Simulation summary

Formula, Case, Functional, Remark, Result
a Si dangling bond (backed by three Si) near the interface of HfO2/SiO2 on Si(001), "0.6 Å into the Si from interface 1, the upper (001) face of Si against SiO2", r2SCAN, one site in one model; the same calculation in HSE06 failed its lab check, effective correlation energy U (charge 0) 0.71 eV
SiH2 adsorbed on Si-terminated hexagonal MoSi2(10-11), -, optB88-vdW//rev-vdW-DF2, "the same calculation in rev-vdW-DF2 missed its lab check; some starts fell apart, so it may be short-lived", formation energy (against SiH4(g) and H2(g)) -0.61 eV
amorphous Ga-Zn oxide (Ga:Zn = 5:1), "Ga atom (bonded to 4 O and 1 H; to 4 O without the defect; 1.99 Å from the defect) at interstitial H (charge -1; as H on metal; nearest metals Ga at 1.7 Å, Ga at 2.0 Å, Ga at 2.2 Å, Ga at 2.7 Å and Ga at 2.9 Å)", LAK on r2SCAN geometries, "such values missed their lab check; a learned potential made the glass; usually not the lowest form at this charge; the sign means little, as η is near 1", quadrupole coupling C_Q of ⁷¹Ga -13.7 MHz
CF₃ adsorbate on a clean RuAl(110) substrate, "non-dissociative adsorption, θ = 1.00 nm⁻²", vdW-DF2, "at best metastable, as a reacted form is lower in r2SCAN+rVV10", shortest bond from adsorbate C to surface Ru 2.16 Å